formula; symmetry; system; theory; result
D03 WTa3(1 1 0) surface; Fm-3m; 6.9 Å film; r2SCAN+SOC; work function 4.87 eV
Al3MnV12; Pmmm; neutral vanadium monovacancy (v(V)) (site 1 of 5), 32-atom cell; hybrid DFT (HSE06); near-Fermi-level density of states (DOS, window half-width ≈ 0.4 eV) 0.807 states/eV per atom
Na2TlAs; P21/m; (010) surface, 11.3 Å film; HISS+SOC; electron affinity (EA) 2.86 eV
Bi3PtBa; P1; La substitutional on Ba (LaBa), 1 in 6; vdW-DF3-opt1; near-Fermi-level density of states (DOS, window half-width ≈ 0.4 eV) 0.506 states/eV per atom
Zn7Rh; Fm-3m; -; hybrid DFT (HSE06); near-Fermi-level density of states (DOS, window half-width ≈ 0.4 eV) 0.292 states/eV per atom
TaYO4(1 0 0) surface; Pmn2_1; 8.9 Å film; DFT (r2SCAN); VBM depth below vacuum 5.35 eV
TiBa2Se4(1 0 0) surface; I4/mmm; 4.9 Å film; DFT (r2SCAN); electron affinity (EA) 3.46 eV
AlGa5P3As3; P3m1; neutral As monovacancy (VAs) (site 1 of 3), 36-atom cell, from the pure elements; MACE-MPA-0 (machine-learned potential); formation energy 2.55 eV